Calculated properties

Compound	Space group	System	Functional	Remark	Result
CuNi15Sb4	P4/mmm	-	r²SCAN	the magnetic order is undecided	largest atomic moment 0.73 μB; magnetisation 0.06 T; size of the spin polarisation at Fermi level 10 %; lead of parallel spins over the best other order 0.0 meV per magnetic atom
Ti2B2C	R-3m	dilute limit of Cu doping	r²SCAN	-	heat of solution of Cu 1.94 eV; heat of solution of Cu at saturation 1.94 eV; change of volume by one atom of Cu 8.9 Å³; excess of the heat at saturation over that from the element 0.00 eV
SrY2F8	C2/m	-	r2SCAN0	-	theoretical band gap 10.7 eV
Y2Co3Ga	P63/mmc	-	r²SCAN	-	bulk modulus 101 GPa